DFT results

compound  case  method  remark  lowest-energy charge state with the Fermi level at the valence-band maximum of monoclinic HfO2 [e]  stable charge with the Fermi level at the CBM of monoclinic HfO2 [e]
an O vacancy with added Cl near the interface of monoclinic HfO2(001) on amorphous SiO2  0.7 Å into the monoclinic HfO2 from interface 1  TASK  one site in one model; shallow levels aren't counted; the defect moves or rebonds away from this site  1  -1